First-principles data

compound & case & method & remark & result \\
\hline
(-111) surface of monoclinic HfO$_{2}$, bare at first, then loaded with 5.3 HF per nm² & reaction HF(g) → HF(surface, split or whole), cell area 1.31 nm² & HSE06//r²SCAN+rVV10 & not checked against measurements; a rebuilt layer, which a real surface needn't reach & mean reaction energy (from zero up to this coverage) -1.68 eV; mean reaction energy (from 3.1 per nm² up to this coverage) -1.46 eV \\
H-terminated Si(110) (one H per top Si atom) with 9.6 H per nm² replaced by Br & reaction H(surface) + HBr(g) → Br(surface) + H2(g), cell area 1.25 nm² & RPBE//r²SCAN+rVV10 & r2SCAN+rVV10 missed its lab check on metals; a rebuilt layer, which a real surface needn't reach & mean reaction energy (from zero up to this coverage) -0.27 eV; mean reaction energy (from 7.2 per nm² up to this coverage) 0.19 eV \\
InP (110) surface, bare before adsorption, with 16.3 × 10¹⁴ H atoms/cm² adsorbed & reaction H(g) → H(surface), cell area 1.47 nm² & HSE06//r²SCAN+rVV10 & r2SCAN+rVV10 missed its lab check on metals; a rebuilt layer, which a real surface needn't reach & mean reaction energy (from zero up to this coverage) -2.27 eV \\
clean Cu(110) surface after uptake of 8.4 S atoms/nm² & reaction 1/2 S2(g) → S(surface), cell area 0.72 nm² & RPBE//r²SCAN+rVV10 & r2SCAN+rVV10 missed its lab check; a rebuilt layer, which a real surface needn't reach & mean reaction energy (from zero up to this coverage) -1.52 eV; mean reaction energy (from 5.6 per nm² up to this coverage) -0.71 eV \\